α-cristobalite SiO2(101) slab with single (Q3) silanols at a coverage of 4.9 nm⁻², surface O atom (bonded to H and Si, and to Al of the adsorbate; 0.1 Å below the adsorbate-free surface's top heavy atom) beside the adsorbed product of the step O-AlMe2* + H2O → O-AlMe(OH)* + CH4 (earlier: AlMe3 monomer binds at O-H and loses Me as CH4), adsorbed at an areal density of 0.61/nm² by r2SCAN ΔSCF on r2SCAN+rVV10 geometries (remark: its lab check passed, but had no case like this; the product may have lower forms) → core-level O 1s binding energy (from the vacuum level of the adsorbate-free surface, calibrated to one measured line) 540.03 eV, core-level O 1s binding-energy shift (relative to the substrate's own line) 2.05 eV, initial-state part of the O 1s shift (relative to the substrate's own line) 1.71 eV, final-state (screening) part of the O 1s shift (relative to the substrate's own line) 0.34 eV
unsupported (0001) nanosheet of 6 cation layers taken from the wurtzite polymorph of AlN (P6_3mc), 2×2 supercell, 3 OH⁻ adsorbed on the positive surface and as many H⁺ on the negative surface per 33 Å² cell by r2SCAN+rVV10 (remark: not checked against measurements) → polar displacement in the film's middle as a share of the bulk's (along the bulk's direction) 104 %, polar displacement of the cations relative to the anions in the film's middle (in-plane magnitude) 0.001 Å, polar displacement of the cations relative to the anions in the film's middle (toward the positive face) 0.611 Å
gas-phase ion-pair formation e⁻ + AlCpCl → AlCp⁺ + Cl⁻ + e⁻ by B2GP-PLYP-D3(BJ)//ωB97X-D3(BJ) (remark: not checked against measurements) → thermochemical threshold energy at 0 K 6.79 eV
tetragonal P42/nmc ZrO2 with Al substituting 6.25% of the cation sites and charge-compensating vacancies on 1.56% of the O sites, lattice-matched to the polar phase's (111) plane under -1% biaxial strain, own minimum-energy orientation, cation disorder from a single Zr30Al2O63 SQS by r2SCAN+rVV10 (remark: not checked against measurements) → shortest edge of the pseudocubic cell 5.059 Å, middle edge of the pseudocubic cell 5.066 Å, longest edge of the pseudocubic cell 5.213 Å
one Cr atom on free-standing monolayer 1H-MoS2 with a 21.8° tilt boundary of pentagons and heptagons, with Mo-Mo bonds, where it lands, in a periodic sheet of 120 atoms by HSE06+rVV10 on r2SCAN+rVV10 geometries (remark: the cell has a second, opposite boundary) → highest filled level relative to the vacuum (on the atom's side) -5.72 eV, lowest empty level relative to the vacuum (on the atom's side) -5.01 eV
gaseous Cr(CO)5(SMe2) by ωB97M-V//PBE0-D3(BJ) → ground-state spin multiplicity 1
acetylacetone (enol) adsorbed on β-Si3N4(0001) with 6.0 NH2 and 6.0 NH per nm², coverage 0.67 per nm², intact by r2SCAN+rVV10 (remark: at best metastable, as a reacted form is lower in r2SCAN+rVV10) → net Bader charge on the adsorbate -0.01 e, vacuum level shift on adsorption -0.20 eV
H3O⁺-mediated Si–O bond hydrolysis in Si(OSiH3)F2–OSiH3 (SiO2 cluster model) in aqueous solution, associative pathway, 3 additional explicit waters, etchant concentration 1 mol/L by ωB97M-V/C-PCM//B3LYP-D4 (remark: this method missed its lab check; probably too high, as the hydronium must stay beside the bond) → Gibbs energy barrier at 25 °C (largest rise from the reactants or any minimum reached first) 90.2 kJ/mol, log10 of the Eyring rate per bond in s⁻¹ (25 °C, 1 mol/L of etchant) -3.0
surface reaction MoOCl4(ads) + SiH3(ads) → MoOCl3(ads) + SiH3Cl(ads) on Mo(321) by harmonic transition-state theory on RPBE//rev-vdW-DF2 (remark: only an estimate, as no saddle converged; further bonds break past the saddle) → log10 of the forward rate constant in s⁻¹ (200 °C, per site at unit coverages) 4.9, log10 of the forward rate constant in s⁻¹ (300 °C, per site at unit coverages) 6.3, log10 of the forward rate constant in s⁻¹ (400 °C, per site at unit coverages) 7.3, log10 of the backward rate constant in s⁻¹ (300 °C, per site at unit coverages) 6.8
hydroxylated wurtzite ZnO(0001), with 5.6 bridging OH per nm², band of the O-H stretch of OH bonded to three Zn (6 modes per cell), 1.1 nm² cell by rev-vdW-DF2 (remark: not checked against measurements; the slab has an unscreened polarization field) → infrared intensity (per cell, field normal to the surface) 5.0 km/mol
the 180° domain wall on (100) in tetragonal BaTiO3, at -3% biaxial strain across the polar axis by HSE06 on r2SCAN+rVV10 geometries (remark: not checked against measurements) → wall energy 34.8 mJ/m²
amorphous oxide with a metal composition of In:Ga:Zn = 1:1:2, In atom (bonded to 6 O at 2.06 to 2.60 Å), quenched structure 2, no defects by HSE06 on r2SCAN geometries (remark: such values missed their lab check, which had only other elements; a learned potential made the glass) → quadrupole coupling C_Q of ¹¹⁵In -307 MHz
Si(OEt)4 adsorbed on bare TiN(100), molecular adsorption, coverage 0.86 nm⁻² by r2SCAN+rVV10 (remark: this method missed its lab check) → adsorption energy (negative if bound) -2.10 eV
a-InGaZnO4 (cooling rate 3 K/ps), In atom (bonded to 6 O at 2.05 to 2.56 Å), quenched structure 2, no defects by r2SCAN (remark: such values missed their lab check, which had only other elements; a learned potential made the glass) → quadrupole coupling C_Q of ¹¹⁵In 316 MHz, field-gradient asymmetry η 0.28
gaseous TeCl(NH2), name: amidochlorotellurium by ωB97M-V//ωB97X-D3(BJ) → Te 5p share of the orbital emptied by vertical ionization 84 %, Cl 3p share of the orbital emptied by vertical ionization 13 %, root-mean-square radius of the orbital emptied by vertical ionization 1.7 Å
Bi adatom defect in free-standing monolayer WS2 (2H phase) by HSE06 (remark: such values missed their lab check) → transition level above valence band (+1/0) 0.56 eV, transition level below conduction band (+1/0) 1.80 eV, transition level relative to the vacuum level (+1/0) -5.56 eV